Simulation summary

Crystal & Space group & System & Functional & Remark & Result \\
\hline
baddeleyite-type HfO$_{2}$ & - & substitutional W on the Hf site paired with a vacant Hf site (W$_{\mathrm{Hf}}$–Va$_{\mathrm{Hf}}$), q = -2 & r²SCAN & such values missed their lab check & O 1s binding energy shift relative to defect-free bulk in the initial-state approximation (single atom 1.2 Å from the defect centre) 0.47 eV; O 1s binding energy shift relative to defect-free bulk in the initial-state approximation (single atom 1.4 Å from the defect centre) 0.91 eV; O 1s binding energy shift relative to defect-free bulk in the initial-state approximation (single atom 2.4 Å from the defect centre) 0.80 eV; O 1s binding energy shift relative to defect-free bulk in the initial-state approximation (single atom 2.6 Å from the defect centre) -1.32 eV; O 1s binding energy shift relative to defect-free bulk in the initial-state approximation (single atom 2.7 Å from the defect centre) -0.19 eV; O 1s binding energy shift relative to defect-free bulk in the initial-state approximation (single atom 2.8 Å from the defect centre) -0.94 eV \\
alpha-quartz SiO$_{2}$ & P3$_{2}$21 & H at an interstitial site paired with interstitial O (H$_{\mathrm{i}}$–O$_{\mathrm{i}}$), q = -1 & r²SCAN & such values missed their lab check & O 1s binding energy shift relative to defect-free bulk in the initial-state approximation (single atom 3.1 Å from the defect centre) -0.89 eV; ΔE$_{B}$(O 1s) relative to the perfect crystal (initial state, mean of 2 atoms 3.3 Å from the defect centre) -0.54 eV; initial-state O 1s ΔBE referenced to the defect-free host (1 atom, distance to defect center 3.8 Å, algebraic minimum over 2 nonequivalent sites at that distance) -1.26 eV; O 1s BE shift vs. defect-free bulk in the initial-state approximation (single atom 3.8 Å from the defect centre, higher-valued of 2 environments at this distance) -0.99 eV \\
monoclinic HfZrO$_{4}$ & Pc & substitutional C on the O site paired with substitutional Mg on the Hf site (C$_{\mathrm{O}}$–Mg$_{\mathrm{Hf}}$), ferroelectric orthorhombic phase with alternating (001) planes of Hf and Zr, q = +2, at the O site neighboring 2 Hf at 2.04–2.13 Å and 1 Zr at 2.17 Å & r²SCAN & such values missed their lab check & O 1s E$_{B}$(defective) − E$_{B}$(pristine), initial state only, single atom, 3rd highest value of 4 kinds of site at 3.2 Å from the defect centre -0.04 eV; O 1s BE shift vs. defect-free bulk in the initial-state approximation (single atom 3.2 Å from the defect centre, 2nd highest in value of 4 environments at this distance) 0.23 eV; initial-state O 1s core-level binding-energy shift relative to the perfect crystal (single atom 3.2 Å from the defect center, highest value among 4 inequivalent sites at that distance) 0.41 eV; O 1s binding energy shift relative to defect-free bulk in the initial-state approximation (single atom 3.4 Å from the defect centre) 0.41 eV; O 1s binding energy shift relative to defect-free bulk in the initial-state approximation (single atom 3.5 Å from the defect centre) 0.30 eV; O 1s binding energy shift relative to defect-free bulk in the initial-state approximation (single atom 3.6 Å from the defect centre) 0.57 eV \\
bixbyite In$_{2}$O$_{3}$ & Ia-3 & substitutional Be on the In site (Be$_{\mathrm{In}}$), q = -1, 6-fold coordinated In site, host In–O bond lengths 2.13–2.23 Å & r²SCAN & such values missed their lab check & ΔE$_{B}$(O 1s) relative to the perfect crystal (initial state, mean of 2 atoms 1.6 Å from the defect centre) -0.46 eV; O 1s binding energy shift relative to defect-free bulk in the initial-state approximation (single atom 1.7 Å from the defect centre) -0.44 eV; ΔE$_{B}$(O 1s) relative to the perfect crystal (initial state, mean of 2 atoms 2.9 Å from the defect centre) -1.12 eV; O 1s binding energy shift relative to defect-free bulk in the initial-state approximation (single atom 3.1 Å from the defect centre) -1.19 eV; O 1s binding energy shift relative to defect-free bulk in the initial-state approximation (single atom 3.4 Å from the defect centre) -0.22 eV; O 1s binding energy shift relative to defect-free bulk in the initial-state approximation (single atom 3.5 Å from the defect centre) -0.23 eV \\